Computed values

Within PBE+D3(BJ), hexagonal WMoS₂Se₂ (No. 187) (+0.5% biaxial strain in the (0001) plane) is found to have a lowest optical-branch frequency at the BZ center (negative for an imaginary mode) of 31.96 cm-1.
Within r²SCAN, monoclinic Ge₃SiO₈ (No. 12) (-0.8% uniaxial strain along [001]) is found to have a conduction-band effective mass of 0.31 m₀.
Within r²SCAN, monoclinic IrCS₄ (No. 14) is found to have a D(E) averaged from about 0.4 eV below to about 0.4 eV above E_F of 0.121 states/eV per atom.
tetragonal Pb₂AlTaO₆ (No. 123) was studied in LAK, where its orientationally averaged effective hole mass (harmonic average) equals 0.559 m₀.
Measurements on unstrained La3Tl (L1_2, AuCu3 type, Pm-3m) find a band gap of 0 eV (a metal, no gap). cubic La₃Tl (No. 221) (-1.2% biaxial strain in the (001) plane) was studied in LDA, where its theoretical E_gap equals 0.0 eV.
Within PBEsol+D3(BJ), Hg4STe3 (P-4m2) (remark: doubtful: it includes the strain energy of another functional's geometry) is found to have a formation energy of -0.1 eV/atom.
Within vdW-DF-C09, trigonal CdMnSSe (No. 156) (spins alternating (10-10) planes) (remark: doubtful: it includes the strain energy of another functional's geometry) is found to have a total energy relative to the ferromagnetically initialized calculation of -149.5 meV per Mn atom.
monoclinic HfTa₂NbN₄ (No. 10) was studied in LDA, where its theoretical E_gap equals 0.0 eV.
orthorhombic MgMnSn₂H₆ (No. 38) was studied in PBEsol, where its D(E) averaged from about 0.2 eV below to about 0.2 eV above E_F equals 0.259 states/eV per atom, its spin polarisation near the Fermi level equals -39.67 % and its highest spin moment of any atom equals 2.666 Bohr magnetons.
Within MACE-MPA-0 (machine-learned potential), tetragonal Au₂Ga (No. 139) (remark: doubtful: it relaxed to a cell whose proportions differ from the given one's by over 8%) is found to have a formation energy of -0.1 eV/atom.
Within PBEsol, orthorhombic GeSiO₄ (No. 71) is found to have an energy relative to the P4̄21m ordering of 2.622 meV atom⁻¹.
Within PET-OMAD-S (machine-learned potential), cubic Ba₂ZrTiO₆ (No. 225) (+2% uniaxial strain along [001]) is found to have a strain energy of 3.974 meV atom⁻¹ and an axial stress under uniaxial loading (tensile positive) of 4.625 GPa.